First-principles data

| Compound | Symmetry | Case | Functional | Remark | Hydrostatic strain-induced shift in formation energy for charge state q = +1 at ΔV/V = -1.5%, with EF at the valence band maximum [meV] | Hydrostatic strain-induced shift in formation energy for charge state q = +1 at ΔV/V = +1.5%, with EF at the valence band maximum [meV] | E_form(ε_biax = -2%) − E_form(ε_biax = 0), (001) plane, q = +1, EF = EV [meV] | E_form(ε_biax = +2%) − E_form(ε_biax = 0), (001) plane, q = +1, EF = EV [meV] | Change in defect formation energy at -1% strain under uniaxial stress along [100] for charge state +1, most favorable orientation, Fermi level at the VBM [meV] | Change in defect formation energy at +1% strain under uniaxial stress along [100] for charge state +1, most favorable orientation, Fermi level at the VBM [meV] |
|---|---|---|---|---|---|---|---|---|---|---|
| β-Si3N4 | P63/m | Se on N's site, in its lowest form at each charge | HSE06 | not checked against measurements | 276 | -274 | 532 | -540 | -4 | -193 |